{"compound": "CdAl4P4S", "space_group": "R3m", "method": "DFT (LDA)", "hole effective mass (harmonic mean over directions) [mₑ]": 0.394}
{"compound": "Tl3VSe3S", "space_group": "R3m", "method": "DFT-HSE06", "remark": "doubtful", "hole effective mass (harmonic mean over directions) [mₑ]": 0.870}